Calculated properties

Pd0.5Rh0.5Te (P63/mmc), random alloy by r²SCAN → mean nearest-neighbour Pd–Pd distance 2.83 angstrom, mean separation between nearest-neighbor palladium and rhodium atoms 2.87 angstrom, mean separation between nearest-neighbor palladium and tellurium atoms 2.81 angstrom, mean nearest-neighbour Rh–Rh distance 2.89 angstrom, mean separation between nearest-neighbor rhodium and tellurium atoms 2.73 angstrom
ZnS0.923O0.077 (F-43m), random alloy by r²SCAN → mean separation between nearest-neighbor zinc and sulfur atoms 2.33 angstrom, mean separation between nearest-neighbor zinc and oxygen atoms 2.04 angstrom
Nb0.75Mn0.25B2 (P6/mmm), random alloy by r²SCAN → mean separation between nearest-neighbor niobium and boron atoms 2.44 angstrom, mean separation between nearest-neighbor manganese and boron atoms 2.42 angstrom
Ni3Pt0.25Al0.75 (Pm-3m), random alloy by r²SCAN → mean separation between nearest-neighbor nickel and platinum atoms 2.54 angstrom, mean separation between nearest-neighbor nickel and aluminum atoms 2.50 angstrom
Al2.5In1.5C3 (R-3m), random alloy by r²SCAN → mean separation between nearest-neighbor aluminum and carbon atoms 2.09 angstrom, mean separation between nearest-neighbor indium and carbon atoms 2.27 angstrom
CuIn$_{x}$B$_{1-x}$Se$_{2}$ (x = 0.125) (I-42d), random alloy by r²SCAN → mean separation between nearest-neighbor indium and selenium atoms 2.53 angstrom, mean separation between nearest-neighbor boron and selenium atoms 2.10 angstrom
Cu$_{2}$Cd$_{0.25}$Zn$_{0.75}$GeS$_{4}$ (Pmn2$_{1}$), random alloy by r²SCAN → mean separation between nearest-neighbor cadmium and sulfur atoms 2.52 angstrom, mean separation between nearest-neighbor zinc and sulfur atoms 2.36 angstrom
Al$_{x}$Ga$_{1-x}$P (x = 0.754) (F-43m), random alloy by r²SCAN → mean separation between nearest-neighbor aluminum and phosphorus atoms 2.37 angstrom, mean separation between nearest-neighbor gallium and phosphorus atoms 2.37 angstrom
V$_{x}$Ir$_{1-x}$O$_{2}$ (x = 0.5) (P4$_{2}$/mnm), random alloy by r2SCAN+U → mean separation between nearest-neighbor vanadium and oxygen atoms 1.94 angstrom, mean separation between nearest-neighbor iridium and oxygen atoms 1.98 angstrom
CuAl$_{x}$Ga$_{1-x}$Se$_{2}$ (x = 0.625) (I-42d), random alloy by r²SCAN → mean separation between nearest-neighbor aluminum and selenium atoms 2.41 angstrom, mean separation between nearest-neighbor gallium and selenium atoms 2.43 angstrom
CdGeAsP (I-42d), random alloy by r2SCAN+rVV10 → mean separation between nearest-neighbor cadmium and arsenic atoms 2.63 angstrom, mean separation between nearest-neighbor cadmium and phosphorus atoms 2.56 angstrom, mean separation between nearest-neighbor germanium and arsenic atoms 2.42 angstrom, mean separation between nearest-neighbor germanium and phosphorus atoms 2.34 angstrom
Ca$_{2}$Ge$_{0.5}$Si$_{0.5}$O$_{4}$ (Pnma), random alloy by r²SCAN → mean separation between nearest-neighbor germanium and oxygen atoms 1.77 angstrom, mean separation between nearest-neighbor silicon and oxygen atoms 1.65 angstrom
Ge(Se$_{1-x}$S$_{x}$)$_{2}$ (x = 0.25) (I-42d), random alloy by r2SCAN+rVV10 → mean separation between nearest-neighbor germanium and selenium atoms 2.36 angstrom, mean separation between nearest-neighbor germanium and sulfur atoms 2.24 angstrom
(In$_{x}$Dy$_{1-x}$)$_{2}$O$_{3}$ (x = 0.25) (Ia-3), random alloy by r²SCAN → mean separation between nearest-neighbor indium and oxygen atoms 2.22 angstrom, mean separation between nearest-neighbor dysprosium and oxygen atoms 2.28 angstrom
Cu$_{2}$Ti$_{0.25}$La$_{0.75}$In (Fm-3m), random alloy by r²SCAN → mean separation between nearest-neighbor copper and titanium atoms 2.61 angstrom, mean separation between nearest-neighbor copper and lanthanum atoms 3.04 angstrom
Ba(Fe$_{x}$Ir$_{1-x}$)$_{2}$P$_{2}$ (x = 0.25) (I4/mmm), random alloy by r²SCAN → mean separation between nearest-neighbor iron and phosphorus atoms 2.24 angstrom, mean separation between nearest-neighbor iridium and phosphorus atoms 2.34 angstrom
Cu$_{2}$GeTe$_{0.733}$S$_{2.267}$ (Imm2), random alloy by r2SCAN+rVV10 → mean separation between nearest-neighbor copper and tellurium atoms 2.54 angstrom, mean separation between nearest-neighbor copper and sulfur atoms 2.29 angstrom, mean separation between nearest-neighbor germanium and tellurium atoms 2.59 angstrom, mean separation between nearest-neighbor germanium and sulfur atoms 2.30 angstrom
(Nb$_{x}$Bi$_{1-x}$)$_{2}$O$_{5}$ (x = 0.625) (C2/c), random alloy by r²SCAN → mean separation between nearest-neighbor niobium and oxygen atoms 2.02 angstrom, mean separation between nearest-neighbor bismuth and oxygen atoms 2.10 angstrom
(Bi$_{x}$Tb$_{1-x}$)$_{2}$S$_{3}$ (x = 0.75) (Pnma), random alloy by r2SCAN+rVV10 → mean separation between nearest-neighbor bismuth and sulfur atoms 2.92 angstrom, mean separation between nearest-neighbor terbium and sulfur atoms 2.84 angstrom
Ba$_{4}$Nb$_{1.25}$Ta$_{0.75}$O$_{9}$ (P6$_{3}$/m), random alloy by r²SCAN → mean separation between nearest-neighbor niobium and oxygen atoms 2.03 angstrom, mean separation between nearest-neighbor tantalum and oxygen atoms 2.02 angstrom
Y0.75Sn0.25MgCu4 (F-43m), random alloy by r²SCAN → mean separation between nearest-neighbor yttrium and magnesium atoms 3.12 angstrom, mean separation between nearest-neighbor yttrium and copper atoms 2.96 angstrom, mean separation between nearest-neighbor tin and magnesium atoms 3.00 angstrom, mean separation between nearest-neighbor tin and copper atoms 2.95 angstrom
Ni$_{2.25}$Ag$_{0.75}$Pt (Pm-3m), random alloy by r²SCAN → mean nearest-neighbour Ni–Ni distance 2.62 angstrom, mean separation between nearest-neighbor nickel and silver atoms 2.69 angstrom, mean separation between nearest-neighbor nickel and platinum atoms 2.63 angstrom, mean nearest-neighbour Ag–Ag distance 2.74 angstrom, mean separation between nearest-neighbor silver and platinum atoms 2.72 angstrom
Ga$_{x}$Ru$_{1-x}$P (x = 0.633) (F-43m), random alloy by r²SCAN → mean separation between nearest-neighbor gallium and phosphorus atoms 2.37 angstrom, mean separation between nearest-neighbor ruthenium and phosphorus atoms 2.26 angstrom
CdSe$_{1-x}$S$_{x}$ (x = 0.743) (F-43m), random alloy by r2SCAN+rVV10 → mean separation between nearest-neighbor cadmium and selenium atoms 2.63 angstrom, mean separation between nearest-neighbor cadmium and sulfur atoms 2.54 angstrom